Calculated properties

Formula & Symmetry & Case & Theory & Optical reflectance for 589 nm light [%] & Refractive index at 589 nm & 589 nm extinction coefficient & Refractive index at 193 nm & 193 nm extinction coefficient \\
\hline
Ti$_2$Co$_8$Zn$_3$InGa$_2$ & I4/mmm, No. 139 & on the lattice of Ti2Rh8Zn3InGa2 & PBEsol & 55.16 & 3.046 & 3.286 & 1.487 & 2.339 \\
V$_6$NiGa & Pm$\bar{3}$, No. 200 & on the lattice of Mo6NiGa & PBEsol & 64.53 & 2.795 & 4.138 & 1.136 & 2.325 \\